Computed values

| crystal | space group | system | functional | remark | result |
|---|---|---|---|---|---|
| NbCoAl$_{5}$ | P4/mmm, tetragonal | neutral antisite Co on the Al sublattice (11-fold site), 28-site supercell | HSE06 | - | electronic density of states near the Fermi level (within about 0.4 eV) 0.280 states/eV per atom |
| SrCaGaSi | Amm2, orthorhombic | - | r2SCAN+SOC | - | electronic density of states near the Fermi level (within about 0.4 eV) 0.354 states/eV per atom |
| NbRh | Pmma, orthorhombic | Cu substituting for Rh (site 1 of 2), 1/12 substitution | HSE06 | - | electronic density of states near the Fermi level (within about 0.4 eV) 0.698 states/eV per atom |
| TiPt$_{4}$S$_{3}$Se$_{7}$ | P3m1, trigonal | As substituting for S (site 1 of 3), 1/9 substitution | r2SCAN+D3(BJ) | - | electronic density of states near the Fermi level (within about 0.4 eV) 0.200 states/eV per atom |
| TiMo$_{3}$Ga$_{2}$C$_{2}$ | P3m1, trigonal | neutral Ga vacancy defect (next to 6 Ga and 6 Mo), 32-site supercell | HSE06 | - | electronic density of states near the Fermi level (within about 0.4 eV) 0.356 states/eV per atom |
| SrPtCu$_{4}$ | P-6m2, hexagonal | Au substituting for Cu (6-fold site), 1/24 substitution | MS1 | - | electronic density of states near the Fermi level (within about 0.4 eV) 0.292 states/eV per atom |
| Ca$_{2}$Rh$_{3}$Zn | R-3m, rhombohedral | - | BEEF-vdW | - | electronic density of states near the Fermi level (within about 0.4 eV) 0.862 states/eV per atom |
| VW$_{4}$CN$_{4}$ | P3m1, trigonal | P substituting for N (site 4 of 4), 1/16 substitution | PBEsol | - | electronic density of states near the Fermi level (within about 0.4 eV) 0.369 states/eV per atom |
| Pt$_{5}$Au | P4/mmm, tetragonal | Ni substituting for Pt (site 3 of 3), 5% Ni substitution | HSE06 | doubtful: the cells may be in different spin or electronic states, so their differences needn't come from the stated change | electronic density of states near the Fermi level (within about 0.4 eV) 0.576 states/eV per atom; spin polarization near E$_{F}$ -40.99 %; net magnetic moment of the simulation cell (spin only) 11.34 μ_B |
| Hf$_{2}$NbTe$_{6}$ | - | neutral Te vacancy defect (next to 1 Hf and 2 Nb) in a sheet, 27-site supercell | LDA | - | electronic density of states near the Fermi level (within about 0.4 eV) 0.453 states/eV per atom |
| Si$_{6}$C$_{5}$Ge | Pm, monoclinic | P substituting for C (site 5 of 5), 10% P substitution | r2SCAN | - | electronic density of states near the Fermi level (within about 0.4 eV) 0.113 states/eV per atom |
| SrPdAgGe$_{2}$ | I-4m2, tetragonal | Ga substituting for Ge, 1/10 substitution | HSE06 | - | electronic density of states near the Fermi level (within about 0.4 eV) 0.369 states/eV per atom |
| Zr$_{2}$CuSi$_{4}$ | Cmcm, orthorhombic | - | HSE06 | - | electronic density of states near the Fermi level (within about 0.4 eV) 0.222 states/eV per atom |
| Zr$_{3}$AlS | Cmcm, orthorhombic | - | TASK | - | electronic density of states near the Fermi level (within about 0.4 eV) 0.572 states/eV per atom |
| Sn6SiGe7 | R3m | Pb substituting for Sn (site 3 of 6), 5.56% Pb | PBEsol | - | electronic density of states near the Fermi level (within about 0.4 eV) 0.124 states/eV per atom |
| Hf$_{2}$TaMoSi$_{2}$ | Pmc2$_{1}$, orthorhombic | - | r2SCAN+D3(BJ) | - | electronic density of states near the Fermi level (within about 0.4 eV) 0.267 states/eV per atom |
| YNbAsO | P4/nmm, tetragonal | neutral As vacancy defect, 32-site supercell | AM05 | - | electronic density of states near the Fermi level (within about 0.4 eV) 0.382 states/eV per atom |
| ZrFe10Si2 | C2/m | neutral Si vacancy, 26-atom cell | HSE06 | - | electronic density of states near the Fermi level (within about 0.4 eV) 0.399 states/eV per atom; spin polarization near E$_{F}$ -30.53 %; net magnetic moment of the simulation cell (spin only) 52.44 μ_B; maximum atom-resolved spin moment 3.134 μ_B |
| HfZr$_{5}$N$_{6}$ | P-6m2, hexagonal | neutral Hf vacancy defect, 48-site supercell | r2SCAN | - | electronic density of states near the Fermi level (within about 0.4 eV) 0.255 states/eV per atom |
| 1T-NbSe$_{2}$ | P-3m1, trigonal | vanadium substituting for Nb, 1/9 substitution | HSE06+D3(BJ) | - | electronic density of states near the Fermi level (within about 0.4 eV) 0.334 states/eV per atom; spin polarization near E$_{F}$ -3.76 %; maximum atom-resolved spin moment 2.087 μ_B |
| Sc$_{2}$PtSn | P2$_{1}$/m, monoclinic | - | HSE12s | doubtful: the average over energy may be far from the value at the Fermi level itself, and can even change the other way | electronic density of states near the Fermi level (within about 0.4 eV) 0.230 states/eV per atom |
| NbMo$_{4}$SSe$_{9}$ | - | neutral antisite Mo on the Se sublattice (site 2 of 5) in a sheet, 30-site supercell | r2SCAN+SOC | - | electronic density of states near the Fermi level (within about 0.4 eV) 0.105 states/eV per atom |
| Y3AlO | R-3m | Fe substituting for Al, 1 in 7 | HISS | - | electronic density of states near the Fermi level (within about 0.4 eV) 0.476 states/eV per atom; spin polarization near E$_{F}$ -2.98 %; maximum atom-resolved spin moment 3.252 μ_B |
| Ba$_{5}$Sr$_{5}$Mg$_{2}$ | C2/m, monoclinic | neutral Sr vacancy defect (12-fold site), 36-site supercell | PBEsol | - | electronic density of states near the Fermi level (within about 0.4 eV) 1.417 states/eV per atom |